Calculated properties

zinc-blende GaSb (F-43m), antimony vacancy paired with the gallium vacancy, charge 0, atom: Sb with 3 Ga at 2.63 to 2.65 Å, 2.3 Å from the defect | HSE06 ΔSCF on r2SCAN geometries (remark: such values missed their lab check, which had only other elements; one k-point can split like atoms by about 0.3 eV) | Sb 3d XPS chemical shift relative to the defect-free host: -0.63 eV